Calculated properties

Q: What does DFT-r2SCAN give for As1 Ba2 P1 Pd6 (No. 166)?
A: The resistivity times mean free path along worst axis is 32.9 ×10⁻¹⁶ Ω m².

Q: What does DFT-r2SCAN give for intermetallic MgMo2Ir3 (No. 123)?
A: The resistivity times mean free path along worst axis is 10.2 ×10⁻¹⁶ Ω m².

Q: What does DFT-r2SCAN give for HfFeC (P-62m)?
A: The resistivity times mean free path along worst axis is 57.3 ×10⁻¹⁶ Ω m² and the spin polarisation of current is 12 %.

Q: What does DFT-r2SCAN give for intermetallic ZrNi8Au3 (No. 160)?
A: The resistivity times mean free path along worst axis is 29.7 ×10⁻¹⁶ Ω m² and the spin polarisation of current is 0.0 %.

Q: What does DFT-r2SCAN give for the rhodium zinc gallium boride Rh5Zn2GaB2 (No. 127)?
A: The resistivity times mean free path along worst axis is 29.7 ×10⁻¹⁶ Ω m².

Q: What does DFT-r2SCAN give for the platinum gallium germanide Pt2GaGe (No. 59)?
A: The resistivity times mean free path along worst axis is 14.7 ×10⁻¹⁶ Ω m².

Q: What does DFT-r2SCAN give for TaNb14Ir (Cmmm)?
A: The resistivity times mean free path along worst axis is 9.45 ×10⁻¹⁶ Ω m².

Q: What does DFT-r2SCAN give for the yttrium nickel iridium silicide Y2Ni3IrSi4 (No. 115)?
A: The resistivity times mean free path along worst axis is 19.4 ×10⁻¹⁶ Ω m².

Task: estimate the DFT-r2SCAN result for intermetallic SrRh2Al5 (No. 71).
Answer: resistivity times mean free path along worst axis 18.9 ×10⁻¹⁶ Ω m²

Task: estimate the DFT-r2SCAN result for the scandium hafnium nickel silicide ScHf2Ni4Si4 (No. 71).
Answer: resistivity times mean free path along worst axis 30.4 ×10⁻¹⁶ Ω m²

Q: What does DFT-r2SCAN give for the scandium niobium carbide Sc2Nb2C3 (No. 12)?
A: The resistivity times mean free path along worst axis is 29.3 ×10⁻¹⁶ Ω m².

Q: What does DFT-r2SCAN give for Zr3TaNi2 (Fmm2)?
A: The resistivity times mean free path along worst axis is 18.2 ×10⁻¹⁶ Ω m².